Crystal & Space group & Method & Remark & Mixing enthalpy with respect to Fm$\bar{3}$m ScN and Fm$\bar{3}$m AlN [meV/atom] \\
\hline
ScAl3N4 & Pm-3m & r²SCAN & - & 192.8 \\
ScAlN2 & P4/mmm & revTPSS & doubtful: it includes the strain energy of another functional's geometry & 208.3 \\